r2SCAN ΔSCF on r2SCAN+rVV10 geometries predicts that a C atom (bonded to O and 3 C; one of 4 alike) of intact adsorbed Hf(OtBu)4 on hydroxylated monoclinic HfO2(-111) surface (2.3 terminal OH/nm², 2.3 bridging OH/nm²) (coverage 0.57 per nm²) (remark: its lab check passed, but had no case like this) has a core-level C 1s binding energy (from the vacuum level of the adsorbate-free surface, calibrated to one measured line) of 291.42 eV. PBEsol ΔSCF on r2SCAN+rVV10 geometries gives a C atom (in a molecule with no bond to the surface; bonded to 3 H and Ga) of intact adsorbed GaMe on hydroxylated α-cristobalite SiO2(101) (single silanols, 4.9 OH/nm²) (coverage 0.61 per nm²) (remark: its lab check passed, but had no case like this; at best metastable, as a reacted form is lower) a core-level C 1s binding energy (from the vacuum level of the adsorbate-free surface, calibrated to one measured line) of 288.70 eV.